AgFeSb (space group P4/nmm)
functional: DFT-HSE06
calculated band gap: 0.0 eV

LuNaTe₂ (space group R3̄m)
functional: DFT-HSE06
calculated band gap: 2.0 eV

AlGaIr₂ (space group P4/mmm)
functional: BEEF-vdW
calculated band gap: 0.0 eV

FeGa₁₂Ru₃ (space group Amm2), under biaxial strain of +3.6% in the (001) plane, other dimensions fixed
functional: DFT-HSE06
calculated band gap: 0.8 eV